Mg3Ag5 (Cmmm, orthorhombic) was studied in LDA, where its D_calc equals 7.67 g/cm³ and its density of states at the Fermi energy equals 0.30 per eV per atom.
Si3As2H6 (I213, cubic) was studied in DD-RSH-CAM with spin-orbit coupling, where its computed Eg^dir − Eg (DD-RSH-CAM) equals 0.05 eV.